{"formula": "WIrCu", "sg": "I4mm", "xc": "r2SCAN", "reflectivity at 589 nm [%]": 55.84, "RI at 589 nm": 4.076, "k at 589 nm": 3.339, "RI at 193 nm": 1.476}